Calculated properties

| Formula | System | Method | Remark | ⁷¹Ga quadrupolar coupling constant C_Q [MHz] |
|---|---|---|---|---|
| low-density a-InGaZnO4 (ρ = 5.24 g/cm³) | Ga atom (bonded to 4 O; 2.57 Å from the defect) at interstitial H (charge -1; as a hydroxyl; nearest metals Ga at 2.6 Å, In at 2.7 Å, In at 2.7 Å, In at 2.9 Å and Zn at 3.0 Å) | HSE06 on r2SCAN geometries | such values missed their lab check; a learned potential made the glass; metals trap two of the electrons, and in HSE06 such forms are almost never as stable as charge +1; includes a lasting rearrangement of the glass | -14.5 |